Computed values

α-quartz SiO2 (space group P3221), interstitial C, charge -1, spin 1/2, about C1 symmetry, nucleus: O with 2 Si at 1.61 to 1.63 Å, 2.87 Å from the atom with the most spin, the lower in isotropic coupling's size of 2 such by HSE06 hybrid DFT -> smallest-magnitude principal value of the ¹⁷O hyperfine tensor -2.01 MHz, ¹⁷O HFC principal value Aii (second largest in magnitude) -2.26 MHz, ¹⁷O HFC principal value Aii (greatest in magnitude) -6.73 MHz, core spin-polarisation contribution to A_iso(¹⁷O) 1.01 MHz
monoclinic hafnium dioxide (space group P2_1/c, no. 14), substitutional Ni on the Hf site, charge -1, spin 1/2, about C1 symmetry, nucleus: O with 1 Ni at 1.86 Å and 2 Hf at 2.06 to 2.11 Å, 1.86 Å from the atom with the most spin by HSE06 hybrid DFT (remark: the ground state is unsure) -> smallest-magnitude principal value of the ¹⁷O hyperfine tensor -8.93 MHz, ¹⁷O HFC principal value Aii (second largest in magnitude) -9.83 MHz, ¹⁷O HFC principal value Aii (greatest in magnitude) 12.0 MHz, core spin-polarisation contribution to A_iso(¹⁷O) -7.29 MHz